Calculated properties

| compound | symmetry | method | result |
|---|---|---|---|
| SrCaLa2In4 | R-3m | r2SCAN | Drude plasma energy ħΩ_p 4.19 eV; root mean square (RMS) electron velocity on the Fermi surface 5.89 ×10⁵ m/s; resistivity–mean free path product (ρλ) 17.4 ×10⁻¹⁶ Ω m²; minimum plasma energy ħω_p 4.15 eV; maximum Drude plasma frequency 4.20 eV; ρ × λ (best axis) 17.4 ×10⁻¹⁶ Ω m² |
| BiSb4S8 | F-43m | r²SCAN+rVV10 | Drude plasma energy ħΩ_p 1.08 eV; root mean square (RMS) electron velocity on the Fermi surface 1.21 ×10⁵ m/s; resistivity–mean free path product (ρλ) 55.3 ×10⁻¹⁶ Ω m² |
| Rb2AgCuBr4Cl2 | I4/mmm | r²SCAN+U+rVV10 | Drude plasma energy ħΩ_p 1.83 eV; root mean square (RMS) electron velocity on the Fermi surface 4.59 ×10⁵ m/s; resistivity–mean free path product (ρλ) 69.9 ×10⁻¹⁶ Ω m²; minimum plasma energy ħω_p 1.21 eV; maximum Drude plasma frequency 2.07 eV; ρ × λ (best axis) 55.1 ×10⁻¹⁶ Ω m² |
| SrPtSb | P6_3/mmc | r²SCAN+rVV10 | Drude plasma energy ħΩ_p 4.67 eV; root mean square (RMS) electron velocity on the Fermi surface 6.49 ×10⁵ m/s; resistivity–mean free path product (ρλ) 16.7 ×10⁻¹⁶ Ω m²; minimum plasma energy ħω_p 1.89 eV; maximum Drude plasma frequency 5.56 eV; ρ × λ (best axis) 12.5 ×10⁻¹⁶ Ω m² |